## Zr3Cu4Si6 (space group I4/mmm), (001) facet, terminated by 2 Cu over Si and, on the other side, terminated by Si over Zr
r²SCAN results
surface energy γ̄ (mean of top and bottom surfaces): 2.01 J m⁻²
average isotropic surface stress (positive = tensile): 1.0 N/m